formula, symmetry, system, theory, remark, result, observed
rhombohedral Ti4C3O, R-3m, "(11-20) face, 6.1 Å thick film", DFT-PBEsol, -, DOS within ~0.2 eV of EF 0.570 states/eV per atom, -
α-SnO, P4/nmm, "sheet, 3 layers", r2SCAN+D3(BJ), -, electron affinity (EA) 3.75 eV, "SnO (P4/nmm): electron affinity = 3.8 eV (printed film about 4 nm thick, UPS)"
hexagonal Mg2Cu3Zn, P6_3/mmc, "neutral magnesium-on-zinc antisite, 36 atoms/cell", HISS, -, DOS within ~0.4 eV of EF 0.279 states/eV per atom, -
Mg2MnCoNi4N2, I4/mmm, -, DFT-PBEsol, not the ground state, "DOS within ~0.4 eV of EF 0.719 states/eV per atom; spin polarization near the Fermi level -10.11 %; arithmetic mean of the Voigt and Reuss shear moduli 79.47 GPa; energy of mixing ΔE_mix (reference states: MgCoNi2N and MgMnNi2N, both in space group P4/mmm) 3.726 meV/atom; transverse sound velocity vt of the polycrystalline aggregate 3.490 km/s; θD from elastic constants 524.9 K", -
tetragonal Ru4FeAl5, P4/mmm, "neutral ruthenium-on-aluminum antisite (site 1 of 3), 40-site supercell, all Δμ = 0 relative to the elemental phases", DFT-PBEsol, doubtful, defect formation energy 2.09 eV, -
hexagonal rubidium manganese bromide (RbMnBr3), P6_3/mmc, -, DFT-r2SCAN, not the ground state, formation energy from the elements -1.69 eV atom⁻¹, -
tetragonal Y2ScCu3, P4/mmm, -, DFT-PBEsol, -, softest optical mode frequency at q = 0 (negative if unstable) 77.32 cm^-1, -
orthorhombic Mn3FeCo4, Pmm2, -, DFT (LDA), doubtful: it includes the strain energy of another functional's geometry, formation energy from the elements -0.06 eV atom⁻¹, -
rhombohedral BiAlO3, R3c, "Cu substituting for Bi, 1 in 8", TM, -, total magnetization of the cell 2 μ_B; largest on-site spin moment 0.787 μ_B, -
orthorhombic CsKZnSn, Ama2, "(010) face, 12.3 Å thick film", PET-OMAD-S (machine-learned potential), -, γ_surf 0.35 J/m2, -
orthorhombic MgSnO2, Pmm2, "freestanding sheet, layer number N = 1", HISS, doubtful, electron affinity (EA) 1.69 eV, -
CmPd3, -, "thin film exposing the (111) face, ≈7-Å-thick layer", DFT-r2SCAN, not the ground state, work function φ 3.98 eV, -